First-principles data

When gaseous InMe(AsH3) (name: (arsine)(methyl)indium) is calculated with B2GP-PLYP-D3(BJ)//ωB97X-D3(BJ) (remark: not checked against measurements; more diffuse functions might bind the anion more), the adiabatic electron affinity is 0.10 eV and the anion vertical detachment energy is 0.19 eV. We ran r²SCAN-D4//ωB97X-D3(BJ) on gaseous Cu(nacnac)(NH3) (name: ammine(N,N'-dimethyl-2,4-pentanediiminato)copper) (remark: not checked against measurements; the ion is at best metastable; a dipole-bound anion wouldn't show in this basis) and found that its adiabatic electron affinity (the anion is in loosely held pieces) is -0.48 eV. We ran r²SCAN-D4//ωB97X-D3(BJ) on gaseous Ni(CO)3(PH3) (name: tricarbonyl(phosphine)nickel) (remark: not checked against measurements) and found that its adiabatic electron affinity (the anion is in loosely held pieces) is 0.50 eV and its anion vertical detachment energy (the anion is in loosely held pieces) is 1.54 eV. We ran ωB97M-V//ωB97X-D3(BJ) on gaseous CF3C (remark: not checked against measurements) and found that its adiabatic electron affinity is 2.56 eV. When gaseous Bi (name: bismuth atom) is calculated with ωB97M-V//ωB97X-D3(BJ) (remark: not checked against measurements), the adiabatic electron affinity is 1.14 eV. We ran ωB97M-V//ωB97X-D3(BJ) on gaseous CH3CHCH2CH3 (remark: not checked against measurements; the ion is at best metastable) and found that its adiabatic electron affinity is -0.18 eV. When gaseous AlCl(NH3) (name: amminechloroaluminium) is calculated with r²SCAN-D4//ωB97X-D3(BJ) (remark: not checked against measurements; the ion is at best metastable; a dipole-bound anion wouldn't show in this basis), the adiabatic electron affinity (the anion is in loosely held pieces) is 0.03 eV. When gaseous Mo(NtBu)2H (name: bis(tert-butylimido)hydridomolybdenum) is calculated with PBE0-D3(BJ)//ωB97X-D3(BJ) (remark: not checked against measurements; a ground state's spin is unsure), the adiabatic electron affinity is 1.28 eV and the anion vertical detachment energy is 1.82 eV. When gaseous SiHFClBr (name: bromochlorofluorosilane) is calculated with ωB97M-V//ωB97X-D3(BJ) (remark: not checked against measurements), the adiabatic electron affinity is 0.46 eV and the anion vertical detachment energy is 2.61 eV. We ran PBE0-D3(BJ)//ωB97X-D3(BJ) on gaseous Fe(CO)3 (name: tricarbonyliron) (remark: not checked against measurements; a ground state's spin is unsure) and found that its adiabatic electron affinity is 1.58 eV and its anion vertical detachment energy is 2.21 eV. We ran ωB97M-V//ωB97X-D3(BJ) on gaseous Fe (name: iron atom) (remark: not checked against measurements) and found that its adiabatic electron affinity is 0.11 eV. When gaseous HfCp2F2 (name: bis(cyclopentadienyl)difluorohafnium) is calculated with B2GP-PLYP-D3(BJ)//ωB97X-D3(BJ) (remark: not checked against measurements; more diffuse functions might bind the anion more; the ion is at best metastable; a dipole-bound anion wouldn't show in this basis), the adiabatic electron affinity is -0.25 eV. We ran ωB97M-V//ωB97X-D3(BJ) on gaseous MoCp2H2 (name: bis(cyclopentadienyl)dihydridomolybdenum) (remark: not checked against measurements; the ion is at best metastable) and found that its adiabatic electron affinity is -0.51 eV and its anion vertical detachment energy is 0.68 eV. When gaseous SiHF2Br (name: bromodifluorosilane) is calculated with ωB97M-V//ωB97X-D3(BJ) (remark: not checked against measurements), the adiabatic electron affinity is 0.09 eV and the anion vertical detachment energy is 2.45 eV. When gaseous CF3OH (name: trifluoromethanol) is calculated with r²SCAN-D4//ωB97X-D3(BJ) (remark: not checked against measurements), the adiabatic electron affinity (the anion is in loosely held pieces) is 0.83 eV and the anion vertical detachment energy (the anion is in loosely held pieces) is 3.06 eV. We ran ωB97M-V//ωB97X-D3(BJ) on gaseous TiCl2(NSi2H6) (name: dichloro(disilylamido)titanium) (remark: not checked against measurements) and found that its adiabatic electron affinity is 1.92 eV.